First-principles data

Dy4Ti3SnO14 in R-3m was studied in hybrid DFT (HSE06) (remark: 4f levels left out), where its calculated band gap equals 4.74 eV.
Zr<sub>8</sub>C<sub>4</sub>N<sub>3</sub> in R-3m was studied in DFT (r2SCAN), where its incompressibility equals 220 GPa.
Within hybrid DFT (HSE06), Na2ZnGeO4 in Pc is found to have a calculated band gap of 4.60 eV.
Within DFT (r2SCAN), Zr<sub>3</sub>Fe<sub>4</sub>Si<sub>4</sub> in Immm is found to have a ΔH<sub>f</sub> of -0.62 eV per atom.
The (111) facet of CeNiB<sub>4</sub> in I4/mmm (nonmagnetic calculation) was studied in r2SCAN+rVV10, where its work function Φ equals 3.93 eV.
Within r2SCAN+U+rVV10, Mn<sub>2</sub>GeI<sub>6</sub> in P-31m is found to have an incompressibility of 19 GPa.
Within DFT (r2SCAN), Li<sub>3</sub>Ag in Fm-3m is found to have an incompressibility of 26 GPa.
CsAs<sub>3</sub>O<sub>8</sub> in C2/c was studied in DFT (r2SCAN), where its STH level depth equals 2.73 eV, its energy gain upon hole self-trapping equals 0.93 eV and its energy level above the VBM of a hole self-trapped on O equals 2.73 eV.
Within r2SCAN+rVV10, the (11-20) surface of B2CS in R3m is found to have an E<sub>surf</sub> of 0.97 J/m2.
As<sub>2</sub>Te<sub>3</sub> in C2/m was studied in HSE06+D3, where its calculated min. direct gap equals 0.77 eV, its calculated band gap including spin-orbit coupling equals 0.39 eV, its mass density equals 6.66 g/cc and its E<sub>compound</sub> − E<sub>competing</sub> phases equals -7 meV atom⁻¹. As measured, it has a band gap of 1.0 eV (298 K), a band gap of 1.0 eV (monoclinic, 0 K) and a density of 6.25 g/cm³ (monoclinic).
Within DFT (r2SCAN), the (001) facet of ThAuAl<sub>2</sub> in Cmcm is found to have an E<sub>surf</sub> of 1.53 J/m2.
Within DFT (r2SCAN), the (11-22) facet of Er<sub>5</sub>Pt<sub>3</sub> in P6<sub>3</sub>/mcm is found to have an E<sub>surf</sub> of 1.06 J/m2.
Within DFT (r2SCAN), K3ScV2O8 in P-3m1 is found to have a ΔH<sub>f</sub> of -2.79 eV per atom.
LaMnGe2 in P21/m was studied in DFT (r2SCAN), where its incompressibility equals 71 GPa.
Ti<sub>4</sub>NiSb<sub>2</sub> in I4/mcm was studied in DFT (r2SCAN), where its total magnetic moment per atom equals 0.00 μB per atom.
MgZnS<sub>2</sub> in P-4m2 was studied in r2SCAN+rVV10, where its {001} Wulff area fraction equals 2.5 %.